formula & space group & system & functional & result \\
\hline
PbSn₂HgSe₄ & Cmmm & - & GGA-PBEsol & energy per atom referenced to the P2/m atomic arrangement -2.623 meV/atom \\
NiAl₄ & I4/m & (001) biaxial strain, ε∥ = +2.4%, ε⊥ = 0 & r²SCAN & average nearest-neighbor distance ⟨dNN⟩ 2.706 Å; shortest Al–X distance (X in the first shell) 2.700 Å; d_max from Al to its first coordination shell 2.884 Å \\
Be₄ZnTe₅ & I-4m2 & - & r²SCAN & electron effective mass m* 0.38 m_e \\
Rb₂AgLuF₆ & Fm-3m & - & SCAN+rVV10 & electron effective mass m* 0.50 m_e \\